DFT results

Crystal	Space group	Theory	Remark	Result
AgZn3GaS5	P1, #1	r2SCAN	-	average volume of silver atoms by Bader partitioning 21.5 Å3; average volume of zinc atoms by Bader partitioning 13.2 Å3; average volume of gallium atoms by Bader partitioning 12.4 Å3; average volume of sulfur atoms by Bader partitioning 26.0 Å3
NaCaPaS4	Imma, #74	r2SCAN+rVV10	-	mean atomic volume 27 Å3/atom
Ta2Pd8Al	Immm, #71	r2SCAN	-	mean atomic volume 15 Å3/atom
Ni9Sb2As	P4/mmm, #123	r2SCAN	-	B_0 186 GPa
KCaNdCl6	P-31c	r2SCAN+rVV10	4f levels left out	distance to the convex hull 60 meV atom⁻¹; crystal density 2.56 g/cm3
Sr(BF4)2 (strontium tetrafluoroborate)	C2/m, #12	r2SCAN	-	mean atoms-in-molecules (AIM) charge on Sr 1.80 e; mean atoms-in-molecules (AIM) charge on B 2.52 e; mean atoms-in-molecules (AIM) charge on F -0.85 e
Cs2LiFe3F12	R-3m, #166	r2SCAN+U	-	mean atomic volume 15 Å3/atom
CsLi2BrCl2	Cmcm, #63	r2SCAN+rVV10	-	valence-band separation E_v1 − E_v2 0.07 eV
C12H8Cl3NO2S	P-1, #2	r2SCAN+rVV10	-	elastic tensor component C45 0.5 GPa; elastic tensor component C46 -0.3 GPa; elastic tensor component C56 -0.8 GPa
C18H24Br4I2S8	C2/m, #12	r2SCAN+rVV10	-	ΔH_f -0.1 eV atom⁻¹
Li4TiF7	Imm2, #44	r2SCAN+U	-	computed energy band gap 2.0 eV
InGaCl3	P21/c	r2SCAN+rVV10	-	per-atom electron population of the occupied Cl(3p) states 5.4; DOS-weighted average of E − E_VBM over occupied Cl 3p states -2.80 eV
HfTiCSe	P-3m1	r2SCAN	-	optical reflectivity R at 450 nm 32 %; optical reflectivity R at 550 nm 44 %; optical reflectivity R at 633 nm 49 %; optical reflectivity R at 650 nm 49 %
C6H3F3	C2/c, #15	r2SCAN+rVV10 shifted to the HSE06 gap	-	threshold energy for direct absorption of 1 per micrometer 5.63 eV; computed blueshift of the absorption onset from the bandgap 0.09 eV; threshold energy for direct absorption of 10 per micrometer 5.77 eV; linear absorption coefficient (direct transitions, 589 nm) 0.00 per μm; ideal solar cell efficiency η (thickness L = 0.5 μm, direct absorption) 0.0 %
La2IrCuGe4	Amm2, #38	r2SCAN	-	L* 75; CIELAB a* 1; CIELAB b* 3; CIELAB chroma C* 4
C12H18BrNO3	P2_1, #4	r2SCAN+rVV10	-	per-atom electron population of the occupied C(2p) states 2.8; DOS-weighted average of E − E_VBM over occupied C 2p states -4.40 eV; per-atom electron population of the occupied H(1s) states 0.7; DOS-weighted average of E − E_VBM over occupied H 1s states -4.61 eV; per-atom electron population of the occupied O(2p) states 4.5; DOS-weighted average of E − E_VBM over occupied O 2p states -3.29 eV
Zr3Te4S2	P3m1, #156	HSE06	-	computed energy band gap 0.0 eV
Ca2LaAl6	P6/mmm	r2SCAN	-	hyperbolic bandwidth 0.00 eV; mean interband ε″ (800–2500 nm) 23
Li2Ca2Si2O7	P6122	r2SCAN	-	density-of-states mass of conduction electrons 0.55 m_0; N_C (300 K) 1e+19 cm^-3; energy difference between the first and second conduction bands 0.00 eV; effective mass of holes 10 m_0; m_h* (DOS) 15 m_0; hole effective density of states (Nv) at 300 K 1.5e+21 cm^-3
Mg3Pd2Au	P4/mmm, #123	r2SCAN	-	elastic tensor component C11 112 GPa; elastic tensor component C12 93.8 GPa; elastic tensor component C13 95.3 GPa; elastic tensor component C33 108 GPa; elastic tensor component C44 61.6 GPa; elastic tensor component C66 55.8 GPa
La2TaIr3	R-3m, #166	r2SCAN	-	mean atoms-in-molecules (AIM) charge on La 1.41 e; mean atoms-in-molecules (AIM) charge on Ta 1.07 e; mean atoms-in-molecules (AIM) charge on Ir -1.30 e
RaAsH	R3m, #160	r2SCAN+rVV10	-	computed smallest direct gap 1.44 eV; computed band-gap energy (incl. SOC) 0.98 eV
TiFeCo2	P4/mmm	r2SCAN	-	net spin moment 1.4 Bohr magnetons per atom
LiGd2AsS2	Immm, #71	r2SCAN shifted to the HSE06 gap	-	refractive index in the long-wavelength limit 2.78; high-frequency dielectric constant 7.75; refractive index at 589 nm 3.53; birefringence in the long-wavelength limit 0.355; birefringence at 589 nm 1.123; threshold energy for direct absorption of 1 per micrometer 1.90 eV